K2MgZnF6 (Fm-3m) was studied in r2SCAN+D3(BJ), where its formation energy from the elements equals -3.24 eV per atom.
Neutral interstitial copper in copper (27-atom cell) was studied in DFT (PBE), where its density of states within about 0.4 eV of the Fermi energy equals 0.314 states/eV per atom.
In3P2As (No. 44) was studied in DFT (PBE), where its calculated Eg equals 0.32 eV.
Within DFT (PBE), the Ga2CO (11-20) surface (No. 156) (8.3 Å film) is found to have a mean NN distance of 1.946 Å, a vertical distance between the film's topmost and bottommost nuclei of 7.023 Å and a shortest interatomic distance of 1.902 Å.
Within PBE+D3(BJ), silicon on the phosphorus site in Cd2PI (No. 160) (1 in 7) (remark: doubtful: the moment doesn't fit the electron count, so bands are partly filled on this k-mesh) is found to have a net magnetic moment of the simulation cell (spin only) of 0.553 μB and a maximum local spin moment of 0.053 μB.
the PZT 50/50 (0 1 0) surface (No. 38) (8.0 Å film) was studied in BLYP, where its valence band maximum below the vacuum level equals 5.03 eV.
Within DFT (PBEsol), the ZnMnCdTe3 (0 1 0) surface (No. 44) (4.4 Å film) is found to have a mean NN distance of 2.619 Å, a vertical distance between the film's topmost and bottommost nuclei of 3.400 Å and a shortest interatomic distance of 2.548 Å.
Within DFT (PBEsol), neutral antisite phosphorus on the arsenic sublattice in Rh2BaAsP (No. 107) (25-atom cell) is found to have a density of states within about 0.4 eV of the Fermi energy of 0.605 states/eV per atom.
the CdAu2Ca (1 1 0) surface (No. 225) (9.7 Å film) was studied in r2SCAN meta-GGA (remark: doubtful), where its density of states within about 0.2 eV of the Fermi energy equals 0.467 states/eV per atom.
the ordered W0.5Mo0.5Ge (10-10) surface (No. 164) (8.2 Å film) was studied in MACE-MPA-0 (machine-learned potential), where its specific surface energy equals 1.77 J m-2.
the BiNaO2 (0 0 1) surface (No. 15) (7.2 Å film) was studied in revPBE, where its calculated Eg (direct) equals 1.336 eV.
Within DFT-LDA, the InAuTe2 (11-20) surface (No. 156) (6.8 Å film) is found to have a calculated Eg (direct) of 0.740 eV.
Within DFT (PBE), the AgPd2Ti (1 0 0) surface (No. 59) (9.2 Å film) is found to have a specific surface energy of 1.31 J m-2.
Within HSE06@PBE, the chalcopyrite silver aluminium selenide (1 1 0) surface (6.3 Å film) is found to have an electron affinity χ of 4.37 eV.
Sc substituting for Ga in wurtzite GaAs (P63mc) (1 in 24) was studied in DFT (PBEsol), where its ΔE_sub equals -0.55 eV.
A two-dimensional (2D) nanosheet of bismuth tellurochloride (No. 186) (3 layers) was studied in PBE+D3 (remark: doubtful), where its valence band maximum below the vacuum level equals 4.39 eV.
Bi3SbTe6 (No. 8) was studied in PBE+D3(BJ), where its length of lattice vector a equals 20.29 Å, its b equals 4.357 Å, its cell length c equals 7.553 Å, its ρ_calc equals 7.590 g cm⁻³, its mean NN distance equals 3.068 Å and its conventional unit cell angle β equals 97.09 degrees.
Within WC, a sheet of Pb3Si2C3 (P3m1) (1 layer) is found to have a calculated Eg of 0.00 eV.
Within r2SCAN meta-GGA, a neutral missing phosphorus atom in In4PAsSb2 (No. 160) (32-atom cell, from the pure elements) (remark: doubtful: it includes the strain energy of another functional's geometry) is found to have a formation enthalpy of 2.03 eV.
the AgKBr2 (10-10) surface (No. 164) (7.3 Å film) was studied in PW91, where its specific surface energy equals 0.13 J m-2.
Within PBE+D4, the rock salt strontium oxide (0 0 1) surface (No. 225) (12.8 Å film) (remark: doubtful: it includes the strain energy of another functional's geometry) is found to have a specific surface energy of 0.65 J m-2.
the MoWGe2Si2 (0 1 0) surface (No. 65) (16.2 Å film) was studied in PET-OMAD-S (machine-learned potential), where its specific surface energy equals 1.88 J m-2.
the NbTaO5 (0 1 0) surface (No. 8) (9.6 Å film) was studied in PET-OMat-S (machine-learned potential), where its specific surface energy equals 0.71 J m-2.
Fluorine on the oxygen site in titanium dioxide (No. 152) (1 in 18) was studied in r2SCAN meta-GGA, where its calculated largest gap near EF equals 3.793 eV and its calculated energy separation between the highest filled and lowest empty states equals 0.086 eV. Measurements on undoped TiO2 (phase not stated) find a band gap of 3.22 eV.
The (010) surface of CoNi2Al3 (Cmmm) (12.3 Å film) was studied in DFT (PBE), where its magnetic moment equals 0.00 μB per atom.
Within DFT (PBEsol), the (010) surface of Hg2ZnSSe2 (Cm) (8.5 Å film) (remark: doubtful: it includes the strain energy of another functional's geometry) is found to have a specific surface energy of 0.32 J m-2.
Iron on the ruthenium site in a sheet of RuOCl2 (under -1% of biaxial strain in its plane, 11.1% Fe) was studied in LDA+U (remark: doubtful), where its density of states within about 0.4 eV of the Fermi energy equals 0.283 states/eV per atom and its near-EF spin polarization equals 4.84 %.
Within DFT-LDA, Ga7P4As3 (No. 146) is found to have a calculated largest gap near EF of 1.020 eV and a calculated energy separation between the highest filled and lowest empty states of 1.020 eV.
Within PET-MAD-S 1.6 (machine-learned potential), AlInScN3 (No. 156) is found to have a lowest q = 0 optical phonon frequency ν_opt (minus sign if imaginary) of 144.4 cm^-1.
Within DFT (PBE), a (100) surface slab of Mo3Nb2 (about 13 Å thick ({211} on the underlying cubic axes), with W for the outermost Mo) is found to have an E_vac − EF of 4.20 eV.
HfSnSi2O8 (I-4) was studied in HSE06@PBE, where its calculated Eg equals 4.89 eV.
Pt8Ge3Si5 (Cm) was studied in r2SCAN meta-GGA, where its length of lattice vector a equals 11.36 Å, its b equals 7.301 Å, its cell length c equals 8.273 Å and its conventional unit cell angle β equals 133.3 degrees.